hybrid DFT (HSE06) run on NiTi(PO4)2 [P21/m] finished: sizes of the largest moments within atomic spheres (Ni) = 1.72 μB